Compound	Space group	Theory	Result
tetragonal VSiO(PO4)2	P4/ncc	r2SCAN+U	G 48.0 GPa; elastic modulus 99.4 GPa; Poisson's ratio ν 0.04; mass per unit volume 3.04 g cm⁻³; bulk modulus B 34.7 GPa; elastic anisotropy (universal index) 0.48
monoclinic Y2Rh2Ge	C2/c	r2SCAN meta-GGA	ε1 at 633 nm 0.62; ε″(633 nm) 16
monoclinic Cs2K2NaReO6	C2/m	r2SCAN meta-GGA	convex hull distance ΔE_hull 38 meV per atom; cohesive energy (E_coh) 4.18 eV/atom; mass per unit volume 5.03 g cm⁻³; ΔHf (incl. SOC) -1.783 eV/atom
Tl2Cu2MnBr6	C2/m	r2SCAN+U+rVV10	magnetization M 0.00 μB per atom